DFT-PBEsol run on Si(100)-(2×1), with one H on each dimer atom, band of the skeletal bend at C bonded to three C and N (mixed with the motion of the slab's own bonds; the lower in wavenumber of 2 such; 3 modes per cell) at the reacting site after the step Si-H* + Mo(NtBu)2(NMe2)2 → Si-Mo(NtBu)2(NMe2)* + HNMe2, 1.2 nm² cell (remark: the product may have lower forms) finished: harmonic freq. (intensity-weighted avg.) = 351 1/cm